Calculated properties

rev-vdW-DF2 run on atomic Ni adsorbed on Ni-terminated δ-Ni2Si(100) (axes b < a < c) precovered with 8.6 SiCl per nm², slab cell with a surface area of 1.05 nm² (remark: the layer rearranges into a lower form than its reference) finished: shortest Ni–Si bond length between adsorbate and surface = 2.26 Å, shortest adsorbate-surface Ni-Ni bond length = 2.51 Å